Simulation summary

Crystal; Space group; Functional; Remark; Result
B4PAsSb2; No. 25; DFT (LDA); -; computed band gap 0.29 eV
RbKF2; No. 166; rSCAN; doubtful: it includes the strain energy of another functional's geometry; formation energy -2.87 eV/atom